Computed values

formula & space group & case & functional & remark & result \\
\hline
monoclinic Bi$_4$Se$_3$S$_5$ & Cm & - & LDA & doubtful: it includes the strain energy of another functional's geometry & formation energy referenced to the C2/m phases of BiSe$_2$ and BiS$_2$ 11.07 meV/atom \\
hexagonal YNbN$_2$(11-20) & P6$_3$/mmc & 7.9 Å thick film & PBEsol & - & work function 3.15 eV \\